Task: estimate the DFT (r2SCAN) result for H diffusion along the Σ3 (112)[1-10] symmetric tilt grain boundary in bcc Mo (remark: this method missed its lab check).
Answer: activation energy including any defect formation (along [1-10]) 0.46 eV, activation energy including any defect formation (along [11-1]) 0.51 eV, activation energy in the easiest direction minus the bulk's 0.29 eV and activation energy in the easiest direction minus the bulk's, plus the segregation energy -0.27 eV

Task: estimate the RPBE result for boundary diffusion of Mn in hcp Ru along the (10$\bar{1}$1)[1$\bar{2}$10] symmetric tilt boundary (remark: the same calculation in r2SCAN missed its lab check).
Answer: activation energy including any defect formation (along [1-210]) 3.71 eV, activation energy including any defect formation (along [10-1-2]) 4.22 eV, activation energy in the easiest direction minus the bulk's -0.92 eV and activation energy in the easiest direction minus the bulk's, plus the segregation energy -1.17 eV